First-principles data

According to optB88-vdW//r2SCAN+rVV10, the reaction Ru(EtCp)* + H2 → RuH* + EtCpH on a-Al2O3/O-Ru(EtCp)* with 7.2 OH nm⁻², formed via O-H* + Ru(EtCp)(dmpd) → O-Ru(EtCp)* + Hdmpd (1.11 nm² periodic slab model) (remark: not checked against measurements; from a constrained structure, not a true saddle; one patch of a glass that a learned potential made; the reference surface relaxed to a lower form; the slab has a lower form) has a transition-state energy relative to the separated reactants of 0.69 eV.
At the optB88-vdW//r2SCAN+rVV10 level, the reaction Co(iPr-amd)2 → C16H33CoN4* + H* (by C-H scission, with the H going to the surface's N; Co(iPr-amd)2 = bis(N,N'-diisopropylacetamidinato)cobalt) on clean TiN(100) surface (1.78 nm² periodic slab model) (remark: r2SCAN+rVV10 missed its lab check on barriers) shows a transition-state energy relative to the separated reactants of -2.06 eV.
At the HSE06-D3(BJ)//r2SCAN+rVV10 level, the reaction [C5HF6O2]* + HfCl4 → Cl* + [C5HF6O2]HfCl3* at a full inhibitor layer of hexafluoroacetylacetone (enol) (bound by Hhfac + OH* → C5HO2F6* + H2O; 2.5 per nm²), less one molecule per cell, on amorphous HfO2 with 6.7 OH per nm² (1.19 nm² cell) (remark: not checked against measurements; a lower path may exist; one patch of a glass that a learned potential made; the reference layer relaxed to a lower form; the top may be a constrained point on the way into the layer; the top of the way in, as none of the reaction's own was located) shows a transition-state energy relative to the separated reactants of -0.67 eV.
At the optB88-vdW//r2SCAN+rVV10 level, the reaction SiH3(NSi2H6) → SiH2(NSi2H6)* + H* at a full inhibitor layer of aniline (bound by aniline → C6H6N* + ½ H2; 5.4 per nm²), less one molecule per cell, on bare Cu(111) (1.48 nm² cell) (remark: not checked against measurements; an unconfirmed saddle; the top may be a constrained point on the way into the layer) shows a transition-state energy relative to the separated reactants of 0.53 eV, a ΔE‡ (from the adsorbed state) of 1.04 eV and a ΔETS, inhibited minus uninhibited surface, each at its best site of 0.75 eV.
According to r2SCAN+rVV10, the reaction O-H* + Ru(EtCp)2 → O-Ru(EtCp)* + EtCpH (Ru(EtCp)2 = bis(ethylcyclopentadienyl)ruthenium) at a full inhibitor layer of (dimethylamino)dimethyl(3,3,3-trifluoropropyl)silane (bound by SiMe2(C2H4CF3)(NMe2) + H* → SiC5H10F3* + C2H7N; 2.1 per nm²), less one molecule per cell, on a-SiO2 slab with 4.1 surface OH per nm² (1.45 nm² periodic slab model) (remark: not checked against measurements; from a constrained structure, not a true saddle; one patch of a glass that a learned potential made; the slab has a lower form) has a transition-state energy relative to the separated reactants of 1.40 eV and a ΔE‡ (from the adsorbed state) of 2.56 eV.
At the r2SCAN+rVV10 level, the reaction MoCl5 → MoCl4* + Cl* at a full inhibitor layer of butanethiol (bound by BuSH → C4H9S* + H*; 4.4 per nm²), less one molecule per cell, on bare NiSi(010), in the setting Pnma, whose b is the shortest axis (1.13 nm² cell) (remark: not checked against measurements; an unconfirmed saddle; the reference layer relaxed to a lower form; the slab has a lower form) shows a transition-state energy relative to the separated reactants of -1.96 eV and a ΔE‡ (from the adsorbed state) of 0.15 eV.
According to rev-vdW-DF2//r2SCAN+rVV10, the reaction Hf(NMe2)4 → C8H23HfN4* + H* (by C-H scission; Hf(NMe2)4 = tetrakis(dimethylamido)hafnium) at a full inhibitor layer of imidazole (bound by imidazole → C3H3N2* + ½ H2; 6.1 per nm²) on pristine W(110) (1.48 nm² periodic slab model) (remark: not checked against measurements; from a constrained structure, not a true saddle; the inhibitors move aside, over an unknown barrier) has a transition-state energy relative to the separated reactants of 2.72 eV, a ΔE‡ (from the adsorbed state) of 3.31 eV and a ΔETS, inhibited minus uninhibited surface, each at its best site of 5.76 eV.
At the optB88-vdW//r2SCAN+rVV10 level, the reaction SiH2(NEt2)2 → C8H21N2Si* + H* (by C-H scission; SiH2(NEt2)2 = bis(diethylamino)silane) at a full inhibitor layer of butanethiol (bound by BuSH → C4H9S* + ½ H2; 5.7 per nm²) on pristine Ru(0001) (1.57 nm² periodic slab model) (remark: not checked against measurements; a higher saddle may lie on the way; an unconfirmed saddle; the inhibitors move aside, over an unknown barrier) shows a transition-state energy relative to the separated reactants of 2.40 eV, a ΔE‡ (from the adsorbed state) of 3.22 eV and a ΔETS, inhibited minus uninhibited surface, each at its best site of 5.21 eV.